| crystal | space group | method | remark | formation energy per atom [eV/atom] |
|---|---|---|---|---|
| PbHg2S2Se | Cmc21 | revTPSS | doubtful: it includes the strain energy of another functional's geometry | -0.17 |